Computed values

PET-OMat-S (machine-learned potential) predicts that orthorhombic Ca1 Cl8 Mg1 Sr2 (No. 65) has an energy relative to the Immm order of -2.175 meV/atom.